DFT results

At the CCSD(T)//ωB97X-D3(BJ) level, the NHBr + Br⁻ channel of DEA to gaseous NHBr2 (remark: not checked against measurements) shows a thermodynamic threshold energy at 0 K of -1.64 eV. According to r2SCAN-D4//ωB97X-D3(BJ), the gas-phase ion-pair formation e⁻ + AlH(nPr) → AlH⁻ + nPr⁺ (rearranged) + e⁻ (remark: not checked against measurements) has a thermodynamic threshold energy at 0 K of 8.69 eV.